Calculated properties

Within r2SCAN, a (112̄6)-oriented Be₁₀N₂O₇ surface [R3m] is found to have an E_surf of 1.82 J/m^2.
Within r2SCAN+U, a (001)-oriented Mo₂O₁₁V₂ surface [C2/m] is found to have an E_surf of 0.15 J/m^2.
Within r2SCAN, a (100)-oriented Ba₂F₂₄Ga₄K₂Mg₇ surface [Fd3̄m] is found to have an E_surf of 0.48 J/m^2.
Within r2SCAN+rVV10, a (201)-oriented PbSe₃ surface [P4̄2₁m] is found to have an E_surf of 0.41 J/m^2.
Within r2SCAN, the (103) surface of ZnGa2SnAs4 [I-42m] is found to have an E_surf of 0.76 J/m^2.
Within r2SCAN+rVV10, a (203)-oriented GeMg₆Sb surface [P4/nmm] is found to have an E_surf of 0.76 J/m^2.
Within r2SCAN, the (10-11) surface of Ta3N [R-3c] is found to have an E_surf of 2.87 J/m^2.
Within r2SCAN, a (112)-oriented O₄Pb₃Th₅ surface [P4/mmm] is found to have an E_surf of 0.99 J/m^2.
Within r2SCAN, a (100)-oriented O₆Rb₂TeW surface [P4̄3m] (remark: may be polar) is found to have an E_surf of 0.98 J/m^2.
The (102) surface of Ir4ZnGa2Ge3 [P21212] was studied in r2SCAN, where its E_surf equals 1.49 J/m^2.
The (112) surface of WReB [Ima2] was studied in r2SCAN, where its E_surf equals 3.00 J/m^2.
Within PBEsol, the (001) surface of TiNiPb [P-4m2] (no spin) is found to have an E_surf of 1.69 J/m^2.